Calculations on La₃Ga₃Mo₂O₁₂ (P1) with DFT-r2SCAN yield a formation energy of -2.5 eV atom⁻¹.
Calculations on Zr₂₄GeO₄₇ (P1) with DFT-r2SCAN yield an incompressibility of 188 GPa.
With DFT-r2SCAN, we obtain for Ta₂ReGe (P4/nmm) a formation energy of -0.3 eV atom⁻¹.
Calculations on MoPoO5 (P21/c) with DFT-r2SCAN yield a density ρ of 6.70 g/cm³ and an energy of cohesion of 4.79 eV atom⁻¹.
With a calculation of effective masses (r2SCAN on HSE06's structure, without spin-orbit coupling), we obtain for LiZn₂BS₄ (Pmc2₁) a DOS effective mass of electrons mde of 0.58 m₀, a valence-band DOS effective mass of 1.62 m₀, a mean hole effective mass mh* of 1.18 m₀, a smallest vertical gap to the next band up among states near the conduction band edge of 0.00 eV, an electron effective mass in the lightest direction of 0.43 m₀ and an electron effective mass in the heaviest direction of 0.66 m₀.
With DD-r2SCANH with spin-orbit coupling, we obtain for K₂ZnH₄ (Pnma) a computed E_gap of 6.9 eV.
With DFT-r2SCAN, we obtain for CsCl-type PdIn(211) surface a vacuum work function of 4.5 eV.
Calculations on Ba5Hf4TaN10 (P4/n) with DFT-r2SCAN yield a V/N of 18 Å3/atom.